First-principles data

r²SCAN+rVV10 predicts that a Cl atom (in Cl3Hf; bonded to Hf; one of 3 alike) of the adsorbed product of the step N-H* + HfCl4 → N-HfCl3* + HCl on α-cristobalite-type SiO2(101) with a surface NH2 concentration of 4.9 × 10¹⁸ m⁻² (coverage = 0.61/nm2) (remark: one of several forms of this termination; the surface is metastable, as it has a lower form; the product may have lower forms) has a Cl–Hf bond length of 2.41 angstrom and a vertical distance above the highest heavy atom of the adsorbate-free surface of 2.4 angstrom.

r²SCAN+rVV10 gives a Cl atom (in Cl3Hf; bonded to Hf) of the adsorbed product of the step O-H* + HfCl4 → O-HfCl3* + HCl on (0001)-oriented wurtzite-phase ZnO, surface-hydroxylated to 5.6 bridging OH groups/nm² (coverage = 0.92/nm2) (remark: the slab has an unscreened polarization field; the product may have lower forms) a Cl–Hf bond length of 2.36 angstrom and a vertical distance above the highest heavy atom of the adsorbate-free surface of 3.9 angstrom.

r²SCAN+rVV10 gives a Cl atom (in Cl3Hf; bonded to Hf, and to Ru of the surface; one of 2 alike) of the adsorbed product of the step HfCl4 → HfCl3* + Cl* on Ru(0001) with a quarter monolayer of atomic oxygen adsorbed at hcp hollows in a (2×2) arrangement (coverage = 0.99/nm2) (remark: the product may have lower forms) a Cl–Hf bond length of 2.51 angstrom, a Cl–Ru(surf) bond length of 2.48 angstrom and a vertical distance above the highest heavy atom of the adsorbate-free surface of 1.3 angstrom.

r²SCAN+rVV10 predicts that a Cl atom (in Cl3Hf; bonded to Hf) of the adsorbed product of the step HfCl4 → HfCl3* + Cl* on unfunctionalized (0001) face of hexagonal La2O3 (coverage = 0.83/nm2) (remark: the product may have lower forms) has a Cl–Hf bond length of 2.38 angstrom and a vertical distance above the highest heavy atom of the adsorbate-free surface of 4.3 angstrom.

r²SCAN+rVV10 predicts that a Cl atom (bonded to Hf) of intact adsorbed HfCl4 on bare Ir(111) (coverage 0.98 per nm²) has a Cl–Hf bond length of 2.33 angstrom and a vertical distance above the highest heavy atom of the adsorbate-free surface of 4.0 angstrom.

r²SCAN+rVV10 gives a Cl atom (in Cl3Hf; bonded to Hf, and to Ga of the surface; one of 2 alike) of the adsorbed product of the step HfCl4 → HfCl3* + Cl* on pristine β-Ga2O3(010) (coverage = 0.73/nm2) (remark: the surface is metastable, as it has a lower form; the product may have lower forms) a Cl–Hf bond length of 2.52 angstrom, a Cl–Ga(surf) bond length of 2.36 angstrom and a vertical distance above the highest heavy atom of the adsorbate-free surface of 2.0 angstrom.

r²SCAN+rVV10 gives a Cl atom (bonded to Hf, and to Ga of the surface) of intact adsorbed HfCl4 on clean amorphous InGaZnO4 (coverage = 0.86/nm2) (remark: one small patch, and a learned potential made the glass) a Cl–Hf bond length of 2.44 angstrom, a Cl–Ga(surf) bond length of 2.58 angstrom and a vertical distance above the highest heavy atom of the adsorbate-free surface of 0.4 angstrom.

r²SCAN+rVV10 predicts that a surface Cl atom (bonded to Hf of the adsorbate; 2.6 Å above the adsorbate-free surface's top heavy atom) beside reacted HfCp2Me2 (split into C11H13ClHf (with Cl from the slab, with no bond to the surface) and CH3 (on Si)) on Cl-terminated Si(100)-(2×1) (one Cl per dimer atom) (coverage = 0.85/nm2) (remark: other products may be lower) has a r(Cl_surf–Hf_ads) of 2.41 angstrom.

r²SCAN+rVV10 gives a Cl atom (bonded to Hf of the surface; accepting an H bond from O) of reacted SiMe3Cl (split into C3H9Si (on O) and Cl (on Hf)) on surface-hydroxylated m-HfO2(001) (7.6 OH_br/nm²) (coverage = 0.95/nm2) (remark: other products may be lower) a Cl–Hf(surf) bond length of 2.55 angstrom, an acceptor···H separation in the H bond accepted from O–H of 2.45 angstrom and a vertical distance above the highest heavy atom of the adsorbate-free surface of 1.3 angstrom.

r²SCAN+rVV10 gives a Cl atom (bonded to Hf, and to Rh of the surface; one of 3 alike) of intact adsorbed HfCl4 on bare Rh(111) (coverage 1.01 per nm²) a Cl–Hf bond length of 2.51 angstrom, a Cl–Rh(surf) bond length of 2.41 angstrom and a vertical distance above the highest heavy atom of the adsorbate-free surface of 2.5 angstrom.

r²SCAN+rVV10 gives a Cl atom (bonded to Hf, and to Al of the surface) of intact adsorbed HfCl4 on amorphous Al2O3 with 7.2 OH per nm² (coverage 0.90 per nm²) (remark: one small patch, and a learned potential made the glass; the surface is metastable, as it has a lower form; a bond of the surface opens) a Cl–Hf bond length of 2.59 angstrom, a Cl–Al(surf) bond length of 2.37 angstrom and a vertical distance above the highest heavy atom of the adsorbate-free surface of 0.3 angstrom.

r²SCAN+rVV10 predicts that a Cl atom (in Cl3Hf; bonded to Hf; accepting an H bond from O; one of 3 alike) of the adsorbed product of the step O-H* + HfCl4 → O-HfCl3* + HCl on GaN(0001) with 75% OH and 25% H2O on the top-layer Ga sites (coverage = 0.95/nm2) (remark: the slab has an unscreened polarization field; the surface is metastable, as it has a lower form; the product may have lower forms) has a Cl–Hf bond length of 2.42 angstrom, an acceptor···H separation in the H bond accepted from O–H of 2.09 angstrom and a vertical distance above the highest heavy atom of the adsorbate-free surface of 2.5 angstrom.

r²SCAN+rVV10 gives a Cl atom (bonded to Hf; accepting an H bond from O; one of 4 alike) of intact adsorbed HfCl4 on (111) facet of MgO, hydroxylated to 13.1 bridging OH per nm² (coverage = 1.09/nm2) a Cl–Hf bond length of 2.44 angstrom, an acceptor···H separation in the H bond accepted from O–H of 2.19 angstrom and a vertical distance above the highest heavy atom of the adsorbate-free surface of 2.8 angstrom.

r²SCAN+rVV10 gives a Cl atom (bonded to Hf; one of 4 alike) of gaseous hafnium tetrachloride (HfCl4) (isolated-molecule calculation) a Cl–Hf bond length of 2.30 angstrom.

r²SCAN+rVV10 gives a Cl atom (in Cl3Hf; bonded to Hf, and to Mo of the surface; one of 2 alike) of the adsorbed product of the step HfCl4 → HfCl3* + Cl* on clean Mo(110) surface (coverage = 0.89/nm2) (remark: the product may have lower forms) a Cl–Hf bond length of 2.43 angstrom, a Cl–Mo(surf) bond length of 2.58 angstrom and a vertical distance above the highest heavy atom of the adsorbate-free surface of 2.7 angstrom.

r²SCAN+rVV10 gives a Cl atom (in Cl3Hf; bonded to Hf) of the adsorbed product of the step HfCl4 → HfCl3* + Cl* on clean rutile SnO2(110) (coverage = 0.78/nm2) (remark: the product may have lower forms) a Cl–Hf bond length of 2.30 angstrom and a vertical distance above the highest heavy atom of the adsorbate-free surface of 3.2 angstrom.